Computed values

Formula	Space group	System	Method	Result
Al4Hf2C5	C2/m	-	PBE	lattice constant a 5.768 Å; lattice constant b 3.330 Å; lattice constant c 13.79 Å
InAlPSb	R3m	substitutional sulfur on the antimony site (S(Sb)), site fraction 1/7	r²SCAN	lattice constant a 4.233 Å; lattice constant c 20.96 Å; mean distance from the doped site to its 4 nearest neighbours 2.565 Å; change in volume per atom -1.333 %